Simulation summary

InGaZnO4 (amorphous), O atom (neighbours Zn at 2.02 Å (which has 4 O), In at 2.11 Å (5 O), In at 2.12 Å (5 O), In at 2.27 Å (5 O); 2.54 Å from the defect) at an O vacancy (charge +2; the missing O was bonded to 3 In; nearest metals In at 2.1 Å, In at 2.2 Å, In at 2.2 Å, Zn at 3.0 Å and In at 3.2 Å), spectral broadening 1 eV, measured ZnO peak used as the energy calibration standard | LAK with a full core hole on r2SCAN geometries (remark: such values missed their lab check; a learned potential made the glass) | O K-edge onset energy (σ = 0.25 Mb): 531.51 eV | centre of gravity of the oxygen K-edge X-ray absorption spectrum over 528–548 eV: 538.25 eV | photon energy of the 1st of 3 absorption maxima at the oxygen K edge: 533.4 eV | energy of the 2nd of 3 maxima in the oxygen K-edge X-ray absorption spectrum: 536.8 eV | O K-edge absorption peak energy (3rd of 3 peaks): 542.5 eV